PBEsol+U gives Be$_4$ZnSe$_5$ in R3m, No. 160 a m$_e$* of 0.36 m₀.
SevenNet-0 (machine-learned potential) gives Y2AsTe in R3m a G$_H$ of 26.75 GPa, a Young's modulus (Voigt–Reuss–Hill average) of 70.15 GPa, an elastic stiffness coefficient c$_{11}$ of 91.86 GPa, an elastic stiffness coefficient c$_{12}$ of 42.56 GPa, an elastic stiffness coefficient c$_{13}$ of 46.51 GPa and an elastic stiffness coefficient c$_{33}$ of 103.7 GPa.
PET-MAD-S 1.6 (machine-learned potential) predicts that Nb6SbAl in Pm-3 has a ΔH$_f$ of -0.3 eV per atom.
HSE12s gives Eu3Bi2 in P-3m1 a V/N of 40 Å3/atom.
PET-OMat-S (machine-learned potential) gives CaGa3Al4 in P4/mmm a ΔH$_f$ of -0.2 eV per atom.
GGA-PBEsol gives NaAgZnSiTe$_4$ in I-4, No. 82 a V/N of 31 Å3/atom.
HSE06 predicts that Sc$_2$GaAlN$_4$ in P4mm, No. 99 has a computed bandgap of 1.4 eV.
optB86b-vdW gives Cd3HgO4 in Pm-3m a computed bandgap of 0.0 eV.